compound & symmetry & method & E_f [eV atom⁻¹] \\
\hline
monoclinic Ba4Sr4Y4Al3SiO17N2F & #8 & DFT (r2SCAN) & -3.17 \\